Calculated properties

compound; system; theory; remark; principal ³³S hyperfine value (smallest in size) [MHz]; principal ³³S hyperfine value (middle in size) [MHz]; principal ³³S hyperfine value (largest in size) [MHz]
beta-gallium oxide; Fe–S complex (Fe_Ga–S_O), charge 0, spin 5/2, on the O site with 3 Ga at a mean 1.91 Å and the Ga site with 6 O at a mean 2.00 Å, about C1 symmetry, nucleus: S with 2 Ga at 2.18 to 2.28 Å and 1 Fe at 2.31 Å, part of the defect, 2.31 Å from the atom with the most spin; DFT-HSE06; the isotropic part lacks core polarization; 3.84; 4.53; 11.8